Simulation summary

* tetragonal CdPdAu6 (space group I4/mmm), at a pressure of 6 GPa: DFT-PBEsol softest optical mode frequency at q = 0 (negative if unstable) 61.30 cm^-1